Computed values

Al(CH3CH(CH2)CH3)3 adsorbed on Al-terminated Al3Ta(110)
functional: rev-vdW-DF2
remark: some starts fell apart, so it may be short-lived
nearest-neighbor distance from adsorbate Al to surface Al: 2.69 Å
nearest-neighbour Al_ads–Ta_surf distance: 3.11 Å
nearest-neighbour C_ads–Al_surf distance: 2.23 Å
d_max(Al-C) within the adsorbate: 2.25 Å
longest C-C bond length in the adsorbate: 1.54 Å

Al(N(CH3)2)2 adsorbed on Al-terminated θ-CuAl2(001)
functional: rev-vdW-DF2
nearest-neighbor distance from adsorbate Al to surface Al: 2.52 Å
nearest-neighbour N_ads–Al_surf distance: 2.10 Å
length of the Al–N bond in the adsorbed state: 1.99 Å
length of the C–N bond in the adsorbed state: 1.48 Å